crystal; space group; method; electron-phonon mass enhancement parameter λ; conduction-electron mean free path at 300 K [nm]
A15 Zr3Au; -; DFT (PBEsol); 0.679; 3.067
PtCu3; Pm-3m; r2SCAN meta-GGA; 0.127; 30.21